DFT results

Q: What does r2SCAN meta-GGA give for trigonal Fe7Co2 (#164)?
A: The bulk modulus B_0 is 196 GPa.